the Wannier-Mott model (on r2SCAN's masses and permittivity) gives hexagonal KNbS2 (potassium niobium sulfide) (P63/mmc) (remark: by the Wannier-Mott model) a theoretical exciton binding energy Eb accounted for in the optical band gap of 0.05 eV. the Wannier-Mott model (on r2SCAN's masses and permittivity) gives orthorhombic Ca2 N5 P1 W1 (Ima2) (remark: by the Wannier-Mott model) a theoretical exciton binding energy Eb accounted for in the optical band gap of 0.15 eV. the Wannier-Mott model (on r2SCAN's masses and permittivity) gives Sr5As3H (P63/mcm) (remark: by the Wannier-Mott model) a theoretical exciton binding energy Eb accounted for in the optical band gap of 0.03 eV. the Wannier-Mott model (on r2SCAN's masses and permittivity) predicts that LiZn2InSe4 (Pmn21) has a theoretical exciton binding energy Eb accounted for in the optical band gap of 0.05 eV. the Wannier-Mott model (on r2SCAN's masses and permittivity) gives cubic Ba3 I3 Sb1 (Pm-3m) (remark: by the Wannier-Mott model) a theoretical exciton binding energy Eb accounted for in the optical band gap of 0.09 eV. the Wannier-Mott model (on r2SCAN's masses and permittivity) gives rhombohedral LaY4N5 (lanthanum yttrium nitride) (R-3m) (remark: by the Wannier-Mott model) a theoretical exciton binding energy Eb accounted for in the optical band gap of 0.02 eV. the Wannier-Mott model (on r2SCAN's masses and permittivity) gives rutile stannic oxide (P42/mnm) (remark: by the Wannier-Mott model) a theoretical exciton binding energy Eb accounted for in the optical band gap of 0.15 eV. the Wannier-Mott model (on r2SCAN's masses and permittivity) gives orthorhombic NaIn4Br5 (sodium indium bromide) (Immm) (remark: by the Wannier-Mott model) a theoretical exciton binding energy Eb accounted for in the optical band gap of 0.06 eV. the Wannier-Mott model (on r2SCAN's masses and permittivity) gives orthorhombic Na3AlAs2 (sodium aluminum arsenide) (Ibam) a theoretical exciton binding energy Eb accounted for in the optical band gap of 0.04 eV. the Wannier-Mott model (on r2SCAN's masses and permittivity) gives monoclinic Cl2 N2 Ti1 Zr1 (P21/m) (remark: by the Wannier-Mott model) a theoretical exciton binding energy Eb accounted for in the optical band gap of 0.15 eV. the Wannier-Mott model (on r2SCAN's masses and permittivity) gives orthorhombic potassium tin trichloride (Pnma) (remark: by the Wannier-Mott model) a theoretical exciton binding energy Eb accounted for in the optical band gap of 0.15 eV. the Wannier-Mott model (on r2SCAN's masses and permittivity) predicts that tetragonal Li2CuGaP2 (lithium copper gallium phosphide) (P-4m2) has a theoretical exciton binding energy Eb accounted for in the optical band gap of 0.01 eV. the Wannier-Mott model (on r2SCAN's masses and permittivity) gives TlI (Cmcm) (remark: by the Wannier-Mott model) a theoretical exciton binding energy Eb accounted for in the optical band gap of 0.06 eV. the Wannier-Mott model (on r2SCAN's masses and permittivity) predicts that Sc3Cu3Sb4 (I-43d) has a theoretical exciton binding energy Eb accounted for in the optical band gap of 0.01 eV. the Wannier-Mott model (on r2SCAN's masses and permittivity) predicts that BaMgAsH (P3m1) has a theoretical exciton binding energy Eb accounted for in the optical band gap of 0.07 eV. the Wannier-Mott model (on r2SCAN's masses and permittivity) predicts that triclinic Cu2SnBr6 (copper tin bromide) (P-1) has a theoretical exciton binding energy Eb accounted for in the optical band gap of 0.03 eV. the Wannier-Mott model (on r2SCAN's masses and permittivity) gives hexagonal ordered GaSe0.5S0.5 (P63mc) a theoretical exciton binding energy Eb accounted for in the optical band gap of 0.04 eV.